Computed values

3C-SiC [No. 216], Cr_C defect, charge +2, 2 unpaired electrons, Cr relaxed off the site, like an interstitial beside a vacancy, no free-carrier scattering, 1e20 defects/cm³ by r²SCAN + T-matrix and Boltzmann transport (remark: this method missed its lab check on dopants that give free carriers; the defect's scattering is probably a little low; leaves out scattering by the defect's spin or reorientation; may not be converged in the phonon mesh; rough, as a distortion around the defect is nearly unstable; the force constants are rough) -> relative lowering of the 300 K lattice thermal conductivity 72 %, increase in thermal resistivity at 300 K 5.1 m K/kW